{"formula": "H_i in amorphous InGaZnO4 with a low mass density of 4.75 g/cm³", "case": "model 4 (168 atoms/cell)", "xc": "DD-PBE0 + transition-state theory with r2SCAN prefactors", "remark": "a learned potential made the glass; the activation energy is too high, to judge by measurements", "log10 of the defect diffusion coefficient in cm²/s for charge state +1 at 100 °C": -16.5, "log10 of the defect diffusion coefficient in cm²/s for charge state +1 at 200 °C": -13.3, "log10 of the defect diffusion coefficient in cm²/s for charge state +1 at 300 °C": -11.3, "log10 of the defect diffusion coefficient in cm²/s for charge state +1 at 400 °C": -9.9}
{"formula": "H-covered 4H-SiC(11-20)", "case": "reaction SiH2Cl2(g) + H* → SiH2Cl* + HCl(g) (exchange with a surface group; the molecule's Si atom gives one of its own H atoms to the leaving group, and takes the surface's) at a surface Si atom, 1.07 nm² cell", "xc": "transition-state theory on HSE06-D3(BJ)//r2SCAN+rVV10 with a CCSD(T) cluster correction", "remark": "not checked against measurements; a lower path may exist", "common logarithm of the reaction rate in s⁻¹ per open site under 1 Torr of reactant gas at 1100 °C": -5.9, "common logarithm of the reaction rate in s⁻¹ per open site under 1 Torr of reactant gas at 1350 °C": -4.4, "common logarithm of the reaction rate in s⁻¹ per open site under 1 Torr of reactant gas at 1600 °C": -3.2, "log10 of the first-order rate constant in s⁻¹ for barrier crossing from the adsorbed state at 1100 °C": 3.1}
{"formula": "a-SiO2 with 4.1 F/nm²", "case": "ligand transfer F* + SiHCl(CH3)2 → H* + SiFCl(CH3)2, which hands H to a top Si atom (originally bonded to 3 O and 1 F), surface unit cell of 1.45 nm²", "xc": "r2SCAN+rVV10", "remark": "one patch of a glass that a learned potential made; the surface is metastable, as it has a lower form", "bond distance of the new H–Si bond in the final state [Å]": 1.46}
{"formula": "amorphous ternary oxide containing indium and gallium in a mole ratio of 1 to 2", "case": "Ga atom (neighbours O at 1.83, 1.98, 2.10 and 2.21 Å; H at 1.56 Å; nearest metal Ga at 2.95 Å; 1.56 Å from the defect) at an O vacancy holding two H (charge 0; as two H on metals; the missing O was bonded to 3 Ga; nearest metals Ga at 1.9 Å, Ga at 2.3 Å, Ga at 2.4 Å, Ga at 2.9 Å and Ga at 3.0 Å)", "xc": "r2SCAN", "remark": "not checked against measurements; a learned potential made the glass; with the core hole its sign may differ", "Ga 1s BE shift (initial state only) vs. mean Ga BE of the defect-free film [eV]": 0.02, "initial-state ΔBE(Ga 1s) vs. the same atom without the defect [eV]": -0.10}
{"formula": "antipolar orthorhombic Pbca HfO2 with cation fractions of 12.5% yttrium and 6.25% molybdenum", "case": "σ = 0, single SQS configuration, Hf26Y4Mo2O64", "xc": "r2SCAN+rVV10", "remark": "not checked against measurements", "energy relative to the polar o-phase (Pca2_1) [meV per formula unit]": -7.9}
{"formula": "hydroxylated anatase TiO2 (001) facet with 4.7 singly coordinated OH groups per nm²", "case": "Ti atom (in C2H7O3Ti; bonded to 3 O, and to 2 O of the surface) of the adsorbed product of the step O-Ti(OMe)3* + H2O → O-Ti(OH)(OMe)2* + MeOH (earlier: Ti(OMe)4 monomer binds at O-H and loses OMe as MeOH), coverage = 0.78/nm2", "xc": "HSE06 ΔSCF on r2SCAN+rVV10 geometries", "remark": "its lab check passed, but had no case like this; the real surface's full reconstruction is left out; its calibration, in a metal, may not carry over; the product may have lower forms; less sure for a transition metal in a compound", "Ti 2p3/2 binding energy (referenced to the vacuum level of the adsorbate-free surface, calibrated to one measured line) [eV]": 463.30}
{"formula": "gallium interstitial in amorphous Ta40W35Si25", "case": "relaxation started from the biggest holes in the network, averaged over sites", "xc": "RPBE on r2SCAN geometries", "remark": "not checked against measurements; a learned potential made the glass; an estimate, as the glass settled further at some sites; the glass settled further at some sites", "heat of solution relative to bulk Ga [eV]": 0.82}
{"formula": "Pca2₁ HfO2 with an uncompensated oxygen-vacancy concentration of 3.12% of the O sublattice", "case": "pseudomorphic to the polar phase's (001) plane biaxially strained by -2%, adopting its own minimum-energy orientation, Hf32O62 cell", "xc": "LDA", "remark": "not checked against measurements", "computed band-gap energy (counting any defect levels) [eV]": 1.26}
{"formula": "4-atom Pd cluster on CH3-covered Si(111) with full coverage of one CH3 on each top-layer Si atom", "case": "unreacted adsorbed state", "xc": "r2SCAN+rVV10", "remark": "this method missed its lab check; an atom lies within the surface; the lowest form lies wholly beneath the top layer; the two forms lie at unlike depths, so it's no preference of shape; the flat form isn't level", "E(heaped or upright) − E(flat-lying) [eV]": 6.64}
{"formula": "Si0.5Ge0.5(100)-p(2×2) (clean, buckled dimers)", "case": "one impact of a neutral 50 eV Ar atom, incidence 0° from the normal, target 0.1 Å from the centre of the widest open gap between the top atoms, straight path 0.51 Å from Ge located 2.9 Å below the top and 1.52 Å from Ge located 4.3 Å below the top, T_slab = 0 K", "xc": "r2SCAN+rVV10 on r2SCAN geometries", "remark": "not checked against measurements; the slab is thin for this impact; not converged with the k-mesh; one trajectory, not a mean", "net impact-induced energy change after slab relaxation, counting departed species at rest and taking the unimpacted slab plus free projectile as zero [eV]": 7.83}
{"formula": "one O atom on free-standing graphene with a divacancy whose 4 rim atoms are replaced by O", "xc": "r2SCAN+rVV10", "remark": "barely checked against measurements; a lower site may be missing", "energy released on binding the free atom at its most stable site [eV]": 3.46, "E_ads(½ O2) at the deepest site [eV]": -0.66, "deepest-site energy referenced to an adatom on the defect-free sheet [eV]": -1.67}
{"formula": "bulk ZnSe (F-43m) in which 3.12% of the selenium sites are occupied by chlorine (impurity density 6.9×10²⁰ cm⁻³)", "case": "periodically repeated neutral dopants, lattice constants fixed at the undoped r2SCAN values, no SOC", "xc": "TASK on r2SCAN geometries", "remark": "not checked against measurements", "host-core-aligned shift of the valence band maximum (VBM) with doping [eV]": -0.077, "retained spectral weight at the valence band maximum (VBM) [%]": 96, "Cl share of the VB edge [%]": 0.5, "CBM energy of the doped crystal relative to the pristine CBM, after alignment at the host cores [eV]": -0.120, "spectral weight retained by the conduction band edge [%]": 99, "chlorine character of the conduction band edge [%]": 1.4}
{"formula": "am-In2O3", "case": "O atom (bonded to 4 In at 2.20 to 2.31 Å), no defects, quench #6", "xc": "LAK on r2SCAN geometries", "remark": "such values missed their lab check; a learned potential made the glass", "¹⁷O quadrupolar coupling constant C_Q [MHz]": 1.86}
{"formula": "loss of one Cl atom from adsorbed CH3Cl to the surface, forming CH3* and Cl*, on Al-terminated NiAl(100)", "xc": "harmonic transition-state theory on r2SCAN+rVV10//rev-vdW-DF2", "remark": "the same calculation in rev-vdW-DF2 missed its lab check on barriers", "log10 of the rate constant of the forward reaction in s⁻¹ at 200 °C": 12.8, "log10 of the rate constant of the forward reaction in s⁻¹ at 300 °C": 12.9, "log10 of the rate constant of the forward reaction in s⁻¹ at 400 °C": 13.0, "300 °C reverse rate constant per site at unit coverages, log10(k/s⁻¹)": -12.3, "common logarithm of the reaction probability per molecule striking the surface from the gas at 300 °C": 0.0}
{"formula": "F-for-O substitution in amorphous Ga-Zn oxide with 2 Ga to every 1 Zn", "case": "7-site mean, nearest neighbours of the replaced O: 2 Ga, 1 Zn", "xc": "HSE06", "remark": "a learned potential made the glass; not checked against measurements", "energy change on filling the oxygen vacancy from ½F2 (charge 0 before and +1 after, Fermi level at the conduction band edge, negative if favourable) [eV]": -3.86}
{"formula": "hydroxylated monoclinic HfO2(-111), with 2.3 terminal OH and 2.3 bridging OH per nm²", "case": "reaction O-H* + ZnCl2 → O-ZnCl* + HCl (first ligand exchange), 1.31 nm² cell", "xc": "HSE06-D3(BJ)//r2SCAN+rVV10", "remark": "not checked against measurements", "adsorption energy E_ads of the reactant (negative = exothermic) [eV]": -2.67, "E(separated products) − E(separated reactants) [eV]": 0.33, "reaction energy from separated reactants to separated products at the most favorable site found [eV]": -0.23, "energy change on going from infinitely separated reactants to surface-bound products, before any desorb [eV]": -0.35, "gaseous product desorption energy [eV]": 0.68}
{"formula": "amorphous indium gallium zinc oxide with an atomic ratio of In:Ga:Zn = 4:1:1", "case": "O atom (bonded to 2 In and 2 Ga; 2.70 Å from the defect) at an O vacancy holding two H (charge 0; as two H on metals; the missing O was bonded to 4 In; nearest metals In at 2.1 Å, In at 2.2 Å, In at 2.3 Å, In at 2.4 Å and Ga at 3.2 Å)", "xc": "r2SCAN", "remark": "such values missed their lab check; a learned potential made the glass", "¹⁷O quadrupolar coupling constant C_Q [MHz]": 4.11, "asymmetry parameter η of the electric field gradient tensor": 0.53}
{"formula": "reaction (MeCp)* → cyclo[C(CH2)CHCHCHCH]* + H* on Si-terminated HfSi(210) (axes b < c < a)", "xc": "optB88-vdW//rev-vdW-DF2", "remark": "the same calculation in rev-vdW-DF2 missed its lab check", "barrier height from the adsorbed reactant to the transition state [eV]": 1.11}
{"formula": "hexagonal germanium dioxide", "case": "Ge vacancy defect (Vac_Ge), μ_tot(q = -1) = 1 μB, μ_tot(q = -2) = 0 μB, q = -1 in a metastable atomic configuration", "xc": "HSE06", "remark": "one charge is never the lowest (negative U); one vibration describes it poorly; such values missed their lab check", "effective phonon energy ħΩ in charge state -1, along the -1/-2 configuration coordinate [meV]": 22, "Huang-Rhys parameter for charge state -2, from the relaxed geometry of charge state -1": 35, "effective phonon energy ħΩ in charge state -2, along the -1/-2 configuration coordinate [meV]": 47}
{"formula": "the gas-phase silylation Mo(CH2CHCH2)4 + SiH4 → Mo(CH2CHCH2)3(SiH3) + CH3CHCH2", "xc": "PBE0-D3(BJ)//ωB97X-D3(BJ)", "remark": "not checked against measurements", "reaction enthalpy ΔHr (298 K) [kJ mol⁻¹]": -9.0}
{"formula": "a regular Hf-O bond near the interface of orthorhombic Hf0.5Zr0.5O2(100) on amorphous SiO2", "case": "0.2 Å into the orthorhombic Hf0.5Zr0.5O2 from interface 1, total charge 0, reaction: among the atoms of Hf-O + HF, a step that breaks Zr-O, Hf-O, Hf-O, Hf-O, Si-O and F-H and forms Zr-O, Hf-O, Hf-O, Si-F and O-H", "xc": "HSE06", "remark": "one path at one site in one model; an end point may not be fully relaxed; the path dips below its end; not checked against measurements", "final-state energy relative to the isolated neutral site and gas-phase HF [eV]": -0.31}
{"formula": "amorphous ternary oxide containing indium and zinc in a mole ratio of 1 to 5", "case": "O atom (neighbours Zn at 1.94 Å (which has 4 O), Zn at 2.02 Å (4 O), In at 2.11 Å (5 O), In at 2.31 Å (5 O); 2.4 Å from the defect) at an O vacancy (charge +2; the missing O was bonded to 2 In and 2 Zn; nearest metals Zn at 2.3 Å, Zn at 2.4 Å, In at 2.4 Å, In at 2.7 Å and Zn at 2.9 Å)", "xc": "r2SCAN", "remark": "such values missed their lab check; a learned potential made the glass", "¹⁷O quadrupolar coupling constant C_Q [MHz]": -1.76, "asymmetry parameter η of the electric field gradient tensor": 0.26}
{"formula": "ordered Hf0.5Zr0.5O2", "sg": "Pc", "case": "complex of an Al dopant on a Hf site and a Ti dopant on a Hf site (Al_Hf–Ti_Hf), polar orthorhombic phase, Hf and Zr in alternate (001) planes, charge -2, spin 1/2, about C1 symmetry, nucleus: Zr with 7 O at 2.05 to 2.24 Å, 3.39 Å from the atom with the most spin", "xc": "r2SCAN on HSE06 geometries", "remark": "hardly checked against measurements for such a metal; the isotropic part is numerically unsure by about 3 MHz; the isotropic part lacks core polarization; in a test radical the isotropic part was over 25% off the all-electron value", "a_iso(⁹¹Zr) [MHz]": -8.16}
{"formula": "SiH2Cl2(ads) → SiHCl2(ads) + H(ads) on NbSi2(10-12) (Si termination, Si precoverage 13.7 nm⁻²)", "case": "1.53 nm² surface supercell", "xc": "optB88-vdW//rev-vdW-DF2", "remark": "the same calculation in rev-vdW-DF2 missed its lab check on clean surfaces' barriers; the layer has a lower arrangement that the search missed; the surface itself rearranges; it binds differently on the clean surface", "coverage-induced shift of the transition-state energy from its clean-surface value, both relative to the gas phase [eV]": 0.87}
{"formula": "lone Mg adatom on the bare (010) face of NiSi (space group No. 62 in the Pnma setting, b shortest)", "xc": "r2SCAN+rVV10", "remark": "this method missed its lab check on metal adatoms; probably depends on the cell's size; the thin slab distorts; the surface is metastable, as it has a lower form", "adatom adsorption energy E_ads (gas-phase atom as zero, negative if bound) [eV]": -2.691}
{"formula": "C on Si's site near the interface of SiO2 on the polar faces of 4H-SiC (model 3)", "case": "5.1 Å into the amorphous SiO2 from interface 1, the Si face, (0001), of 4H-SiC against SiO2, at a site bonded to 4 O", "xc": "r2SCAN", "remark": "one site in one model; shallow levels aren't counted", "lowest-energy charge state throughout the 4H-SiC gap [e]": 0.00}
{"formula": "ordered Ga0.125Al0.875N", "sg": "Cm", "case": "Ir dopant on an Al site (Ir_Al), chemically ordered alloy, 4b site, 4 N neighbors, mean bond length 1.89 Å", "xc": "r2SCAN", "remark": "the spin is unsure", "number of unpaired electrons in the +2 charge state": 0.0, "number of unpaired electrons in the +1 charge state": 1, "number of unpaired electrons in the 0 charge state": 2, "number of unpaired electrons in the -1 charge state": 3, "number of unpaired electrons in the -3 charge state": 1, "m_loc(Ir), q = +1, PAW-sphere projection [μB]": 0.55}
{"formula": "ferroelectric lithium tantalate", "case": "Be dopant on a Ta site (Be_Ta)", "xc": "G0W0@r2SCAN + r2SCAN relaxation energies", "remark": "a charge may not be stable; the host's gap is unsure; the carriers probably lie mostly on the host's atoms; not converged with the cell's size; not checked against measurements", "(2+/+) double donor level above the valence band [eV]": 1.45, "(+/0) donor level above the valence band [eV]": 2.40}
{"formula": "amorphous indium gallium zinc oxide with an atomic ratio of In:Ga:Zn = 2:3:1", "case": "In atom (bonded to 5 O; 3.96 Å from the defect) at interstitial H (charge -1; as a hydroxyl; nearest metals In at 2.3 Å, Ga at 2.5 Å, Ga at 2.6 Å, Ga at 2.7 Å and Zn at 3.0 Å)", "xc": "LAK on r2SCAN geometries", "remark": "such values missed their lab check, which had only other elements; a learned potential made the glass; metals trap two of the electrons, and in HSE06 such forms are almost never as stable as charge +1; includes a lasting rearrangement of the glass", "indium-115 quadrupolar coupling C_Q [MHz]": -242}
{"formula": "interstitial O near the interface of amorphous Al2O3 on amorphous InGaZn4O7", "case": "0.1 Å into the amorphous Al2O3 from interface 1, bonded to 2 O at charge +2, bonded to 2 Al + 3 Zn at charge -2, Fermi level at the VBM of amorphous InGaZn4O7, against O2 molecules", "xc": "HISS", "remark": "one site in one model; its depth differs with its charge; not checked against measurements", "defect formation energy in charge state +1 [eV]": 0.13}
{"formula": "orthorhombic antipolar HfO2 (space group No. 61, Pbca) containing gadolinium on 12.5% of its cation sites and charge-balancing oxygen vacancies on 3.12% of its O sites", "case": "coherent with the (001) plane of the polar phase at 0% biaxial strain, in its own most stable orientation, one SQS supercell (Hf28Gd4O62)", "xc": "PBEsol", "remark": "not checked against measurements", "total energy difference with respect to the Pca2_1 ferroelectric film [meV per formula unit]": -1.6}
{"formula": "a free-standing (110) film of 6 cation layers cut from rutile (P42/mnm) TiO2", "case": "2×1 cell, bare, doped with 2 Dy for Ti and 1 O vacancy per 38 Å² cell, dopants in the second cation layer", "xc": "r2SCAN+rVV10", "remark": "not checked against measurements; the k-mesh can miss a band edge; 4f levels left out", "ionisation energy I for the face near the dopant sites [eV]": 7.94, "ionization energy at the surface far from the dopants [eV]": 7.68, "electron affinity χ on the dopant side [eV]": 5.53, "electron affinity of the far surface [eV]": 5.27, "computed band-gap energy (counting any surface states) [eV]": 2.41}